Computed values

orthorhombic Ga2InLuO6 (space group Pbca, No. 61) was studied in DFT (r2SCAN), where its ρ equals 6.71 g cm⁻³ and its cohesive energy (E_coh) equals 5.40 eV/atom.